Calculations on rutile TiO₂ ((100) film clamped to the lattice of IrO2, space group Pnn2, the ideal rutile cell's axes) with DFT (LDA) (remark: the same calculation in PBEsol on the r2SCAN+rVV10 structure missed its lab check) yield an optical permittivity along a of 7.45, an optical permittivity along b of 7.35 and an optical permittivity along c of 7.41.
With binary-encounter-Bethe (BEB) theory on Hartree-Fock orbitals with an ωB97M-V threshold, we obtain for gaseous WF5(NEtMe) (name: (ethylmethylamido)pentafluorotungsten) (remark: not checked against measurements; Hartree-Fock's electronic state may differ from DFT's) a peak total electron-impact ionization cross section of 16.6 Å² and an electron energy at the peak of the ionization cross section of 102 eV.